Calculated properties

When rhombohedral AlIn₄PSb₄ (R3m) is calculated with r2SCAN+SOC, the volume is 32.0 Å³ per atom.
We ran r2SCAN meta-GGA on orthorhombic B₅N₃PAs (Imm2) (biaxial ε_∥ = +1.5%, (100) plane) and found that its lowest optical phonon at the zone centre (negative if imaginary) is 175.3 cm⁻¹, its mean lattice thermal conductivity at 300 K is 55.33 W/(m K) and its mean lattice thermal conductivity at 300 K with a single isotope of each element is 57.40 W/(m K).
When rhombohedral cesium hexafluoroiodate(V) (CsIF₆) (R3̄) ((101̄0) plane strained biaxially by +2%, remaining dimensions unchanged) is calculated with r2SCAN meta-GGA, the mean distance to the nearest neighbour is 2.138 Å, the shortest distance from F to its first shell of neighbours is 1.998 Å and the longest distance from F to its first shell of neighbours is 2.000 Å.
When orthorhombic Pb₂HfGeO₈ (Cmm2) is calculated with DFT (PBEsol) (remark: doubtful: the gap is so narrow that the bands may be inverted), the electron effective mass is 0.18 electron masses.
We ran r2SCAN meta-GGA on SrCaNI (P63mc) and found that its formation energy is -1.39 eV per atom.
We ran r2SCAN meta-GGA on BeO (I4/m) (+3% biaxial strain in the (001) plane) and found that its lattice constant a is 6.998 Å, its lattice constant c is 2.730 Å, its density is 2.485 g/cm³, its mean distance to the nearest neighbour is 1.618 Å, its shortest distance from O to its first shell of neighbours is 1.618 Å and its longest distance from O to its first shell of neighbours is 1.731 Å. Experimentally, unstrained BeO (wurtzite, P63mc) has a density of 3.03 g/cm³.
When tetragonal BiAu₃Se₄ (I4̄2m) is calculated with BEEF-vdW, the density of states within about 0.4 eV of the Fermi level is 0.663 states/eV per atom.
We ran PET-OMat-S (machine-learned potential) on trigonal Cs₆OTe₂ (P3̄m1) and found that its bulk modulus is 12 GPa.
When tetragonal Pt₅Cr (P4/mmm) is calculated with MACE-MPA-0 (machine-learned potential), the bulk modulus is 233 GPa.
We ran DFT (PBEsol) on hexagonal Zr₄AsC₂S (P6̄m2) (remark: without LO-TO splitting) and found that its highest zone-center phonon is 554 cm⁻¹.
When tetragonal Al₃BN₂P₂ (P4̄m2) is calculated with PET-OMAD-S (machine-learned potential), the bulk modulus is 146 GPa.
When Y2ZnAl6 (C2/m) is calculated with DFT (PBEsol) (remark: doubtful: it relaxed to a cell whose proportions differ from the given one's by over 8%), the phonon-limited resistivity at 300 K is 19.7 μΩ cm.
When hexagonal InY₂RbS₄ (P6̄m2) (biaxial ε_∥ = +1%, (112̄0) plane) is calculated with DD-RSH-CAM, the calculated smallest direct gap is 3.410 eV.
We ran r2SCAN meta-GGA on tetragonal RhNbZr₂ (P4/mmm) and found that its volume is 18.9 Å³ per atom.
We ran PET-OMAD-S (machine-learned potential) on orthorhombic CSi₁₁ (Pmm2) and found that its bulk modulus is 97 GPa.
We ran PET-OMAD-S (machine-learned potential) on tetragonal barium oxide (BaO) (P4₂/mnm) and found that its volume is 26.8 Å³ per atom.